Q: What does RPBE on rescaled r²SCAN geometries give for a freestanding (0001) thin film (t = 0.64 nm) of Ru in P6<sub>3</sub>/mmc, no. 194 (thickness: 3 atomic layers, adsorbate: F (ordered, top side only), coverage: 7.9 atoms/nm²) (remark: this method missed its lab check on elements' work functions)?
A: The work function Φ averaged over both faces is 5.64 eV.

Q: What does DFT (r2SCAN) give for an isolated [100] wire in vacuum, 0.62 nm in diameter, of Mo in Im-3m, no. 229 (6 atoms in one repeat length) (remark: this method missed its lab check on elements' work functions)?
A: The work function Φ is 3.63 eV.